- clean GaN(10$\bar{1}$0) surface, ordered monolayer of the phosphonic acid C7H9O3P (R-PO(OH)2 → RPO3H* + H*, R = benzyl, H* on a surface anion): r2SCAN+rVV10 on rev-vdW-DF2 geometries (remark: not checked against measurements; a small difference, which magnifies errors; at one density or more, protons moved, so the layer isn't quite the equation's product) reaction energy per added molecule (on going from 2.43 to 3.04 per nm², negative if favourable) -5.2 eV, reaction energy per added molecule (on going from 3.04 to 4.06 per nm², negative if favourable) -1.8 eV
- gas-phase protolysis Pt(MeCp)(CH3)3 + CH$_{3}$SH → Pt(CH$_{3}$S)(CH$_{3}$)$_{3}$ + MeCpH, MeCpH: 1-methylcyclopentadiene: PW6B95-D3(BJ)//ωB97X-D3(BJ) (remark: the same calculation in ωB97M-V missed its lab check on activation energies; the saddle lies below the separated products; part of the path wasn't followed, so the barrier may be higher) activation enthalpy at 298 K (from separated reactants, singlet path) 42.4 kJ/mol
- β-Si$_{3}$N$_{4}$ in P6$_{3}$/m, P–Ge complex (P$_{Si}$–Ge$_{Si}$), total spin moment of 0 μB in the +1 charge state and 1 μB in the 0 charge state: HISS (remark: one charge is never the lowest (negative U); the carrier changes its orbital on the way; from an extrapolated curve; such barriers missed their lab check, and real ones can be far lower) classical capture barrier from the configuration-coordinate curves (electron capture at charge +1) 0.00 eV
- Ru$_{2}$Al$_{3}$ in I4/mmm, Fe diffusing by the vacancy mechanism, on the Al sublattice, in a pair with one Al vacancy: optB86b-vdW on r2SCAN geometries (remark: not checked against measurements; an upper bound; activation energies built on it missed their lab check) migration barrier (within the (001) plane) 0.80 eV, upper bound on the migration barrier (in all three dimensions) 2.91 eV, top of the highest hop in which the guest moves (above the lowest guest-vacancy pair) 0.61 eV
- Zr_Al defect near the interface between amorphous ZrO$_{2}$ and the amorphous Al$_{2}$O$_{3}$ beneath it, z = 0.8 Å into a-Al$_{2}$O$_{3}$ (z = 0 at interface 1), bonding neighbors: 5 O: DFT-r2SCAN (remark: one site in one model; the glass itself may hold the carrier; includes a wider rearrangement of the stack; not converged with the cell's size; the same calculation in HSE06 missed its lab check) transition level above valence band of amorphous ZrO2 (+1/0) 3.52 eV, transition level above valence band of amorphous ZrO2 (0/-1) 3.58 eV
- dissociation of adsorbed (CH$_{3}$)$_{3}$CNH$_{2}$ into adsorbed CH$_{3}$C(CH$_{2}$)(CH$_{3}$)NH$_{2}$ and H on CH$_{2}$CHCH$_{2}$-precovered Mo(110) (2.7 CH$_{2}$CHCH$_{2}$ per nm²), 1.12 nm² of surface per periodic cell: RPBE//rev-vdW-DF2 energy of the transition state less that on the clean surface, both relative to the gas 0.78 eV
- aqueous conversion of [Mn(C2H7NO)(OH)(H2O)3]⁺ (octahedral, sextet, ligand bound by 1 alcohol OH and 1 amine N, protonated at coordinated alcohol O) to [Mn(C2H7NO)(OH)(H2O)4]⁺ (octahedral, sextet, ligand bound by 1 amine N, protonated at alcohol O), balanced by liquid water; ligand, in any protonation state: ethanolamine: ωB97M-V/SMD//B3LYP-D4 with 12 explicit outer waters and a learned potential's vibrations (remark: not checked against measurements; unsure by about 10 kJ/mol) standard Gibbs energy change at 25 °C 9.0 kJ/mol
- SiHCl$_{2}$–Cl bond-breaking step SiHCl$_{3}$* → SiHCl$_{2}$* + Cl* on Si-terminated Mo$_{3}$Si(110) with 3.0 CO nm⁻² preadsorbed, 1.35 nm² of surface per periodic cell: RPBE//rev-vdW-DF2 (remark: DFT didn't follow the whole path; the reactant is unbound in this method, so this means little) activation barrier from the adsorbed reactant 0.26 eV
- reaction CuI* + Al* → AlI* + Cu* on Al-terminated θ-CuAl2(001) precovered with 15.7 Al per nm², 1.46 nm² of surface per periodic cell: harmonic transition-state theory on rev-vdW-DF2 (remark: this method missed its lab check on clean surfaces' barriers; the surface itself rearranges; an adsorbed state may be short-lived; the barrier may be too low, as DFT didn't follow the whole path; DFT didn't follow the whole path) log10 of the backward rate constant in s⁻¹ (300 °C, per site at unit coverages) 7.5
- Cu(111)/wz-Zn$_{0.67}$Mg$_{0.33}$O(0001)/Cu(111) heterostructure under short-circuit conditions, 8-cation-layer monodomain film, zigzag-chain ordering of the minority cation, abrupt interfaces, face-centered cubic copper strained to match: HSE06 band edges on the r2SCAN+rVV10 line-up (remark: this method missed its lab check; a band edge is near the Fermi level in r2SCAN+rVV10, so carriers may spill into the film) electron barrier (interface that the polarization points away from) 0.60 eV, electron barrier (interface that the polarization points toward) 0.91 eV, hole barrier (interface that the polarization points away from) 2.85 eV, hole barrier (interface that the polarization points toward) 2.54 eV
- an extra Li atom in amorphous Mo2C, relaxed from the largest voids, mean over sites: RPBE on r2SCAN geometries (remark: the same calculation in r2SCAN missed its lab check; a learned potential made the glass; single hops understate the barrier to diffusion) barrier of the easiest single hop 1.25 eV, solution energy at the easiest hop's saddle (against bulk Li) 1.87 eV
- a-InGaZnO (In:Ga:Zn = 3:1:2), Zn atom (neighbours O at 1.91, 1.91, 2.09 and 2.21 Å; nearest metal Ga at 3.12 Å; 2.15 Å from the defect) at an O vacancy (charge +2; the missing O was bonded to 2 In and 1 Zn; nearest metals Zn at 2.2 Å, In at 2.3 Å, In at 2.4 Å, Zn at 2.7 Å and In at 3.0 Å): LAK on r2SCAN geometries (remark: such values missed their lab check; a learned potential made the glass; includes a lasting rearrangement of the glass; the sign means little, as η is near 1) quadrupole coupling C_Q of ⁶⁷Zn 28.6 MHz, field-gradient asymmetry η 0.88